Computed values

crystal, symmetry, functional, computed band gap Eg [eV]
Y3SeS2, P-3m1, DFT-r2SCAN, 0.00